With r²SCAN+rVV10, we obtain for C$_{16}$H$_{12}$CoN$_{8}$ [P$\bar{1}$] (remark: without LO-TO splitting) a highest zone-center phonon of 3515 cm-1.
With HSE06+SOC, we obtain for Ag$_{3}$Hg$_{2}$In$_{3}$Te$_{8}$ [P$\bar{4}$] a undoped Seebeck coefficient (a, 300 K) of -622 μV/K, a undoped Seebeck coefficient (a, 600 K) of -299 μV/K, a undoped Seebeck coefficient (a, 900 K) of -196 μV/K, a undoped Seebeck coefficient (c, 300 K) of -601 μV/K, a undoped Seebeck coefficient (c, 600 K) of -298 μV/K and a undoped Seebeck coefficient (c, 900 K) of -200 μV/K.
Calculations on Ag4HfTe4 [I-42m] with r²SCAN and r²SCAN+rVV10 yield a refractive indices for light polarised (across c) of 2.801 and a refractive indices for light polarised (along c) of 2.802.
With HSE06+SOC, we obtain for holes in ScTaCo2Sb2 [Pmn21] a Seebeck coefficient at 900 K (doping 1e+18 per cm³) of 666 μV/K, a Seebeck coefficient at 900 K (doping 1e+19 per cm³) of 508 μV/K, a Seebeck coefficient at 900 K (doping 1e+20 per cm³) of 316 μV/K and a Seebeck coefficient at 900 K (doping 1e+21 per cm³) of 162 μV/K.
Calculations on alpha-Bi$_{2}$Mg$_{3}$ [P$\bar{3}$m1] with HSE06+SOC yield a undoped Seebeck coefficient (a, 300 K) of -45 μV/K, a undoped Seebeck coefficient (a, 600 K) of -76 μV/K, a undoped Seebeck coefficient (a, 900 K) of -96 μV/K, a undoped Seebeck coefficient (c, 300 K) of -23 μV/K, a undoped Seebeck coefficient (c, 600 K) of -37 μV/K and a undoped Seebeck coefficient (c, 900 K) of -45 μV/K.
With HSE06+SOC, we obtain for n-type carriers in F$_{8}$HfSn$_{2}$ [C2/m] a highest power factor over relaxation time (300 K) of 20 ×10¹⁰ W/(m K² s), a highest power factor over relaxation time (600 K) of 34 ×10¹⁰ W/(m K² s) and a highest power factor over relaxation time (900 K) of 43 ×10¹⁰ W/(m K² s).
With r²SCAN+SOC, we obtain for n-type carriers in AsBaFMg [P4/nmm] a highest power factor over relaxation time (with a coefficient of at least 100 microvolt per K, 900 K) of 16 ×10¹⁰ W/(m K² s).
With hybrid DFT (HSE06), we obtain for F$_{2}$MnNiO$_{2}$ [P2/c] an electronic permittivity of 4.34, a refractive index of 2.08, a birefringence of 0.403, a reflectance below the gap of 0.124 and an electronic polarisability of 7.63 Å³ per formula unit.